| crystal | symmetry | case | expt. | theory | result |
|---|---|---|---|---|---|
| Cr4ZnSiC2 | P-6m2 | (0001)-plane biaxial strain: -0.8% | - | GGA-PBEsol | near-Fermi-level density of states (DOS, window half-width ≈ 0.2 eV) 0.704 states/eV per atom; elastic strain energy 1.769 meV atom⁻¹; average in-plane stress (tensile positive) -2.881 GPa |
| c-Zr3N4 | I-43d | - | density = 7.15 g/cm³ (cubic (c-Zr3N4)), a = 6.74 Å (cubic (c-Zr3N4)) | GGA-PBEsol | density ρ 7.263 g/cm3; mean nearest-neighbour (NN) spacing 2.234 Å; lattice parameter a 6.705 Å; Zr-site bond length averaged over the 8 nearest neighbours 2.324 Å |